{"compound": "Ru substituting for Ti at the coincidence interface of C54 TiSi2(001) with bcc Ta(110)", "system": "substituting for Ti 3.4 Å from the interface plane, one solute atom per 1.18 nm², matched at 6:15 surface cells, rotated by 10.7°, Ta strained by 1.6% and 0.2%, with a the shortest axis and c the longest", "method": "r2SCAN", "remark": "not checked against measurements; an idealized interface, with no sites tried inside the Ta", "segregation energy from a substitutional site in bulk TiSi2 (negative if bound) [eV]": -0.46}
{"compound": "uncovered (111) face of palladium", "system": "O atom (in OH; bonded to H, and to 3 Pd of the surface) of the adsorbed product of the step H2O → OH* + H* (H2O dissociates at a bond to H), areal coverage of 0.95 per square nanometer", "method": "RPBE ΔSCF on r2SCAN+rVV10 geometries", "remark": "the product may have lower forms", "core-level O 1s binding energy (from the Fermi level, calibrated to one measured line) [eV]": 530.55}
{"compound": "C2H4 on hydroxylated w-ZnO(0001) with 5.6 bridge-bonded OH per nm²", "system": "non-dissociative adsorption, θ = 0.92 nm⁻²", "method": "ωB97M-V//r2SCAN+rVV10", "remark": "not checked against measurements; the slab has an unscreened polarization field; a bond of the surface opens", "adsorption energy (negative if bound) [eV]": -0.51}
{"compound": "loss of H⁺ and H2O from [Bi(HSO4)(H2O)7]²⁺ to give [Bi(SO4)(H2O)6]⁺ in aqueous solution", "system": "ligand, in any protonation state: sulfate", "method": "ωB97M-V/SMD//B3LYP-D4 with no outer waters and a literature proton hydration energy", "remark": "this method missed its lab check; the method's mean absolute error on like measurements is 4.1 log units", "pKa at 25 °C": -6.8, "standard Gibbs energy of reaction at 25 °C [kJ/mol]": -38.6}
{"compound": "amorphous TiSi2O6 network", "system": "reaction Ti-O + NH3 → Ti-NH2 + H-O of one molecule with one Ti-O bond, one site chosen for a low-lying TS, d(Ti–O) = 1.82 Å, ∠Ti–O–Ti = 131°, 4 O on the attacked Ti, 2 Ti on the leaving O", "method": "rev-vdW-DF2 on r2SCAN+rVV10 geometries", "remark": "not checked against measurements; a learned potential made the glass; the search is unsure in glasses with a metal", "energy of the molecule beside the bond before it reacts (relative to the free gas and the empty glass) [eV]": -0.86}
{"compound": "CH3O* → HCHO* + H* step on a η2-CuAl(001) slab with Al/Cu termination, Miller indices referred to axes b < c < a", "method": "rev-vdW-DF2", "remark": "not checked against measurements", "reaction energy (each species adsorbed separately) [eV]": 0.35}
{"compound": "diamond cubic Si", "space_group": "Fd-3m", "system": "Pt on Si's site next to Se on Si's site, charge +1, spin 1/2, about C1 symmetry, nucleus: Pt with 3 Si at 2.32 to 2.34 Å and 1 Se at 2.52 Å, part of the defect and with the most spin", "method": "DD-PBE0 on HSE06 geometries", "remark": "transition-metal guests' couplings missed their lab check; sensitive to the k-mesh; much of the isotropic part may be the PAW potential's error; rough, as it's sensitive to the k-mesh; the orbital term is left out, and may be large", "isotropic ¹⁹⁵Pt hyperfine coupling a [MHz]": -210}
{"compound": "aqueous conversion of [Fe(C4H4O6)(OH)(H2O)3]⁻ (distorted trigonal bipyramidal, quintet, ligand bound by 1 carboxyl O, protonated at alcohol O ×2) to [Fe(C4H4O6)(OH)(H2O)2]⁻ (octahedral, quintet, ligand bound by 2 alcohol OH and 1 carboxyl O, protonated at coordinated alcohol O ×2)", "system": "balanced by liquid water; ligand, in any protonation state: L-tartrate", "method": "LC-ωPBE-D3(BJ)/SMD//B3LYP-D4 with no outer waters", "remark": "not checked against measurements", "standard Gibbs energy change at 25 °C [kJ/mol]": -3.7}
{"compound": "an antiparallel bilayer of GaSe-type AlS on GaS in AbbA BaaB stacking", "system": "sites lettered from the bottom, anions in capitals, strained to a common lattice", "method": "rev-vdW-DF2", "remark": "not checked against measurements", "valence band maximum relative to the vacuum above [eV]": -6.177, "conduction band minimum relative to the vacuum above [eV]": -4.329}
{"compound": "monoclinic ZrO2", "system": "substitutional In on the Zr site, charge +1, spin 1, about C1 symmetry, nucleus: O with 3 Zr at 2.05 to 2.18 Å, 2.7 Å from the atom with the most spin", "method": "PBEsol on HSE06 geometries", "remark": "a lower, rearranged state exists", "isotropic ¹⁷O hyperfine coupling a [MHz]": -3.66, "axial ¹⁷O hyperfine coupling b (A∥ = a + 2b) [MHz]": -8.44, "quadrupole coupling eQVzz/h of ¹⁷O [MHz]": -1.83, "net spin on the atom (in its Voronoi cell) [electrons]": 0.109}
{"compound": "gas-phase formation of Y(SiCl3)Cl2 and HCl from YCl3 and SiHCl3 by silylation", "method": "collision-limit rate theory on ωB97M-V//ωB97X-D3(BJ)", "remark": "not checked against measurements; no saddle was found, and the real rate may be far lower; a species has a lower isomer; an atom bridges the metal and another atom in the product", "log10 of an upper bound on the reaction probability per collision (100 °C, high-pressure limit)": -21.0, "log10 of an upper bound on the reaction probability per collision (200 °C, high-pressure limit)": -16.6, "log10 of an upper bound on the reaction probability per collision (300 °C, high-pressure limit)": -13.8, "log10 of an upper bound on the reaction probability per collision (400 °C, high-pressure limit)": -11.9}
{"compound": "Si–Si bond cleavage in the silicon cluster model SiF3-SiF3 by HF in water", "system": "3 added explicit waters, c(etchant) = 1 mol/L, associative path instead of the lowest path located", "method": "r2SCAN-D4/SMD//B3LYP-D4", "remark": "this method missed its lab check; rough, as a constrained structure stands in for a saddle", "Gibbs energy barrier at 25 °C (largest rise from the reactants or any minimum reached first) [kJ/mol]": 89.0}
{"compound": "cubic BAs", "space_group": "F-43m", "system": "interstitial Sb, in the lowest form on its migration path", "method": "HSE06", "remark": "not checked against measurements", "relaxation volume (charge +1, Fermi level at the valence band top) [Å³]": 38.9, "relaxation volume (charge +1, Fermi level at the conduction band bottom) [Å³]": 37.8}
{"compound": "amorphous In-Ga-Zn oxide (In:Ga:Zn = 2:1:2)", "system": "In atom (bonded to 5 O at 2.08 to 2.20 Å), defect-free, quenched sample 5", "method": "r2SCAN", "remark": "such values missed their lab check, which had only other elements; a learned potential made the glass", "quadrupole coupling C_Q of ¹¹⁵In [MHz]": 126, "field-gradient asymmetry η": 0.55}
{"compound": "HfO2", "system": "recoiling O atom, monoclinic baddeleyite structure, axes a < b < c, β = 99°, bonded to 4 Hf, 192-atom cell at 0 K, kicked along [1 0.58 -0.25], 31° from pointing at a bonded neighbour, on a line that passes 1.0 Å from the O atom 2.8 Å ahead, one trajectory after a recoil of 35.7 eV", "method": "r2SCAN molecular dynamics", "kinetic energy of the struck atom (at 27.63 fs) [eV]": 15.83, "kinetic energy of the struck atom (at 41.5 fs) [eV]": 5.51, "kinetic energy of the struck atom (at 62.92 fs) [eV]": 1.20, "kinetic energy of the struck atom (at 93.46 fs) [eV]": 0.20, "kinetic energy of the struck atom (at 139.31 fs) [eV]": 0.24, "kinetic energy of the struck atom (at 209.43 fs) [eV]": 0.52}
{"compound": "gaseous Ni(OAc)", "system": "name: (acetato)nickel", "method": "binary-encounter-Bethe (BEB) theory on G0W0 levels//ωB97X-D3(BJ)", "remark": "not checked against measurements", "electron-impact ionization rate coefficient (Maxwellian electrons, kT = 2 eV) [m³/s]": 3.9e-16, "electron-impact ionization rate coefficient (Maxwellian electrons, kT = 3 eV) [m³/s]": 2.8e-15, "electron-impact ionization rate coefficient (Maxwellian electrons, kT = 5 eV) [m³/s]": 1.6e-14, "electron-impact ionization rate coefficient (Maxwellian electrons, kT = 10 eV) [m³/s]": 8.2e-14}
{"compound": "amorphous GeSe2 network", "system": "reaction Ge-Se + H2O → Ge-OH + H-Se of one molecule with one Ge-Se bond, before reaction, molecule adjacent to a single bond of length 2.41 Å selected for low TS energy, target Ge bound to 4 Se, departing Se bound to 2 Ge with a bond angle of 108°", "method": "r2SCAN+rVV10", "remark": "a learned potential made the glass", "Bader charge of the attacked Ge [e]": 0.98, "Bader charge of the leaving Se [e]": -0.56, "Bader charge of the molecule's O [e]": -1.25, "Bader charge of the transferred H [e]": 0.61}
{"compound": "atomic S on the Co/Si-terminated CoSi2(110) surface", "system": "1.2 S atoms/nm², most stable site", "method": "rev-vdW-DF2", "remark": "this method missed its lab check on pure metals", "adsorption energy (S taken from gaseous H2S minus H2, negative if exothermic) [eV]": -1.34}
{"compound": "amorphous InGaZnO4 of low density (5.53 g/cm³)", "system": "O atom (bonded to 1 In and 2 Ga; 3.09 Å from the defect) (the higher in coupling of 2 such) at an O vacancy with one H 2.7 Å away (charge -1; as H on metal; the missing O was bonded to 1 Ga and 2 Zn; the metals nearest to the vacant site are Ga at 1.4 Å, Zn at 1.8 Å, Ga at 2.9 Å, Zn at 3.4 Å and Ga at 3.7 Å)", "method": "LAK on r2SCAN geometries", "remark": "such values missed their lab check; a learned potential made the glass; metals trap two of the electrons, and in HSE06 such forms are almost never as stable as charge +1", "quadrupole coupling C_Q of ¹⁷O [MHz]": 5.28}
{"compound": "RhSi", "space_group": "Pnma", "system": "dissolved Mn, rich limits from the elemental reference phases or the onset of spontaneous vacancy formation, neglecting secondary compound phases", "method": "r2SCAN", "remark": "this method missed its lab check; this route is in doubt", "equilibrium activation energy of diffusion by Rh vacancies, from its most stable site (Rh-rich) [eV]": 6.65, "equilibrium activation energy of diffusion by Rh vacancies, from its most stable site (Si-rich) [eV]": 4.08}
{"compound": "reaction Ti(N(CH3)2)2(NH2)(Cp)* → Ti(HN(CH3)2)(N(CH3)2)Cp(NH)* on N/Ti-terminated TiN(100)", "method": "rev-vdW-DF2", "remark": "this method missed its lab check; further bonds break past the saddle", "activation barrier from the adsorbed reactant [eV]": 1.54}
{"compound": "amorphous form of Ga2O3", "system": "O atom (bonded to 3 Ga; 3.97 Å from the defect) at interstitial H (charge -1; as a hydroxyl; nearest metals Ga at 2.4 Å, Ga at 2.5 Å, Ga at 2.8 Å, Ga at 3.0 Å and Ga at 3.0 Å)", "method": "r2SCAN", "remark": "such values missed their lab check; a learned potential made the glass; metals trap two of the electrons; includes a lasting rearrangement of the glass", "quadrupole coupling C_Q of ¹⁷O [MHz]": 5.96, "field-gradient asymmetry η": 0.33}
{"compound": "Ga-doped tetragonal (P42/nmc) Hf0.75Zr0.25O2 with Ga on 12.5% of cation sites and compensating vacancies on 3.12% of O sites", "system": "cell and ions relaxed to zero stress, single Hf21Zr7Ga4O62 SQS cell", "method": "HSE06 on r2SCAN+rVV10 geometries", "remark": "not checked against measurements; the tetragonal cell is distorted, and is tetragonal only on average", "highest filled level relative to the polar Pca21 phase's (aligned at the anions) [eV]": 0.02, "lowest empty level relative to the polar Pca21 phase's (aligned at the anions) [eV]": 0.00}
{"compound": "c-BN", "system": "pair made of the N vacancy and substitutional Si on the B site, charge 0, spin 1, about C3v symmetry, nucleus: N with 4 B at 1.56 to 1.58 Å, 3.39 Å from the atom with the most spin, mean of 3 alike", "method": "r2SCAN on HSE06 geometries", "net spin on the atom (in its Voronoi cell) [electrons]": 0.001}
{"compound": "AlN", "system": "pair made of substitutional Ca on the Al site and substitutional Be on the Al site, most favourable atomic arrangement for each defect charge", "method": "r2SCAN", "remark": "not checked against measurements", "transition level above valence band (0/-1) [eV]": 0.25, "pressure coefficient of the transition level's height above the valence band (0/-1) [meV/GPa]": 7, "pressure coefficient of the transition level's depth below the conduction band (0/-1) [meV/GPa]": 35}
{"compound": "gaseous VOCl2", "system": "name: dichlorooxovanadium", "method": "G0W0@ωB97X-D3(BJ)//ωB97X-D3(BJ)", "remark": "not checked against measurements", "binding energy of occupied level 7 (counted from the highest, with levels of like energy grouped) [eV]": 13.9, "binding energy of occupied level 8 (counted from the highest, with levels of like energy grouped) [eV]": 14.1, "binding energy of occupied level 9 (counted from the highest, with levels of like energy grouped) [eV]": 14.2, "binding energy of occupied level 10 (counted from the highest, with levels of like energy grouped) [eV]": 14.5, "binding energy of occupied level 11 (counted from the highest, with levels of like energy grouped) [eV]": 14.6, "binding energy of occupied level 12 (counted from the highest, with levels of like energy grouped) [eV]": 25.0}
{"compound": "HI(ads) → H(ads) + I(ads) on Co/Si-terminated CoSi(100) with a preadsorbed I coverage of 6.0 nm⁻²", "system": "1.17 nm² surface supercell", "method": "RPBE//rev-vdW-DF2", "reverse activation barrier from the separately adsorbed products [eV]": 0.70, "energy of the transition state relative to the gas-phase reactant [eV]": 1.24}
{"compound": "rhombohedral LaAlO3", "system": "migration of the Mn interstitial, path: the lowest for long-range travel, charge +2", "method": "HSE06", "remark": "rough, as the host's stress is far from linear; a rival form or path lies close; the supercell may bias an open shell's anisotropy; not checked against measurements", "lowest principal value of the saddle's elastic dipole less the ground state's orientation average (positive if it expands the crystal) [eV]": -10.8, "middle principal value of the saddle's elastic dipole less the ground state's orientation average (positive if it expands the crystal) [eV]": -5.6, "highest principal value of the saddle's elastic dipole less the ground state's orientation average (positive if it expands the crystal) [eV]": 24.9}
{"compound": "amorphous Ga-Zn mixed oxide with a molar Ga-to-Zn ratio of 1:1", "system": "O atom (bonded to 2 Ga and 2 Zn; 3.21 Å from the defect) at an O vacancy (charge 0; the missing O was bonded to 2 Ga and 1 Zn; nearest metals Ga at 1.6 Å, Zn at 1.7 Å, Ga at 2.8 Å, Zn at 3.0 Å and Ga at 3.2 Å)", "method": "r2SCAN", "remark": "not checked against measurements; a learned potential made the glass; with the core hole its sign may differ", "initial-state O 1s binding-energy shift (relative to its element's mean in the defect-free film) [eV]": 0.79, "initial-state O 1s binding-energy shift (relative to the same atom without the defect) [eV]": -0.27}
{"compound": "elementary step HCOOH* → HCOO* + H* on Cl-covered Rh(211) with 5.6 preadsorbed Cl atoms per nm²", "system": "1.07 nm² surface supercell", "method": "optB88-vdW//rev-vdW-DF2", "remark": "the same calculation in rev-vdW-DF2 missed its lab check on clean surfaces' barriers", "activation barrier from the adsorbed reactant [eV]": 0.64, "reverse activation barrier from the separately adsorbed products [eV]": 0.73, "energy of the transition state less that on the clean surface, both relative to the gas [eV]": 0.63}
{"compound": "initially bare Ir(100), after adsorbing 6.8 N per nm²", "system": "1.18 nm² cell", "method": "r2SCAN+rVV10", "number of broken back bonds in the cell": 0}
{"compound": "amorphous Ga-Zn mixed oxide with a molar Ga-to-Zn ratio of 2:1", "system": "Ga atom (bonded to 4 O; 2.00 Å from the defect) at an O vacancy (charge +2; the missing O was bonded to 2 Ga and 1 Zn; nearest metals Ga at 2.0 Å, Ga at 2.3 Å, Zn at 2.5 Å, Ga at 3.1 Å and Ga at 3.4 Å)", "method": "LAK on r2SCAN geometries", "remark": "such values missed their lab check; a learned potential made the glass; includes a lasting rearrangement of the glass", "quadrupole coupling C_Q of ⁷¹Ga [MHz]": 21.2}